DFT results

Sr3Lu2O5Te [P4/mmm], on the lattice of Sr3Sc2O5Te by r2SCANh => onset of strong absorption (10 per μm) 4.471 eV, reflectance at 589 nm 13.84 %, refractive index at 589 nm 2.185, extinction coefficient at 589 nm 0.000, refractive index at 193 nm 2.454, extinction coefficient at 193 nm 1.446